triclinic perovskite bismuth nickel oxide, temperature: 300 by r2SCAN+U => share of the heat-carrying phonons' scattering that is by four-phonon collisions at 300 K by the Boltzmann equation in r2SCAN+U 5.6 %, free path beyond which half of the heat is carried at 300 K by the Boltzmann equation in r2SCAN+U 44.7 nm
alpha-vanadium oxysulfate, temperature: 300 by r2SCAN+U => share of the heat-carrying phonons' scattering that is by four-phonon collisions at 300 K by the Boltzmann equation in r2SCAN+U 9.4 %, free path beyond which half of the heat is carried at 300 K by the Boltzmann equation in r2SCAN+U 31.0 nm
Mg<sub>4</sub>VO<sub>5</sub> (R-3m, #166), temperature: 300 by r2SCAN+U => share of the heat-carrying phonons' scattering that is by four-phonon collisions at 300 K by the Boltzmann equation in r2SCAN+U 8.4 %, free path beyond which half of the heat is carried at 300 K by the Boltzmann equation in r2SCAN+U 24.9 nm, rise in the lattice thermal conductivity in r2SCAN+U at 300 K with one isotope of each element 9.2 %
Ag<sub>2</sub>Ni<sub>3</sub>Mn<sub>3</sub>FePt(AsO<sub>4</sub>)<sub>2</sub>(PO<sub>4</sub>)<sub>4</sub> (C2, #5), temperature: 300 by r2SCAN+U => share of the heat-carrying phonons' scattering that is by four-phonon collisions at 300 K by the Boltzmann equation in r2SCAN+U 16.7 %, free path beyond which half of the heat is carried at 300 K by the Boltzmann equation in r2SCAN+U 6.8 nm